First-principles data

Task: estimate the PBEsol on r2SCAN geometries result for the recoil ejection of HfF from the surface of reconstructed bare monoclinic HfO2(001) with O then replaced by 2 F at 11.4 per nm² (Hf at z_top − 1.22 Å (z_top = highest atom), HfF kicked as one unit along the outward normal with its shared ligands, bonded to the surface via 2 Hf-O, 4 Hf-F and 1 F-Hf, A = 1.06 nm², T = 0 K) (remark: not checked against measurements).
Answer: energy to remove a neutral HfF fragment to infinity without any relaxation 21.77 eV

Q: What does r2SCAN+rVV10 give for an O atom (in C3NiO3; bonded to C; O-C 1.17 Å; one of 2 alike) of the adsorbed product of the step Ni(CO)4 → Ni(CO)3* + CO* on clean Rh(111) (at a coverage of 1.01/nm²) (remark: the product may have lower forms)?
A: The vertical position with respect to the top non-H surface atom prior to adsorption is 2.9 Å.

Task: estimate the RPBE on r2SCAN+rVV10 geometries result for a tetragonal PbZr0.5Ti0.5O3(001) thin film (space group P4mm) with nickel (001) top and bottom electrodes shorted together (16 cation planes thick, ending in (Zr,Ti)O2 below and PbO above, ordered alloy, fcc Ni strained to fit the film, single domain, polarized away from the top interface) (remark: not checked against measurements; an interface reacted; carriers spilled into the film in r2SCAN+rVV10, so barriers and fields reflect a pinned band edge, not the interface).
Answer: out-of-plane electric field Ez inside the film (negative if antiparallel to P) -3.9 MV/cm

Task: estimate the PBEsol result for a 5-atom antimony cluster on oxygen-covered Ru(0001) (1/4 monolayer, hcp hollows, 2×2) (minimum-energy configuration found, non-reacted with the surface) (remark: the same calculation in r2SCAN+rVV10 missed its lab check; rests on an intact structure that is metastable against reacting with the surface).
Answer: fragmentation energy, N → 3 + 2 atoms, both fragments adsorbed -0.80 eV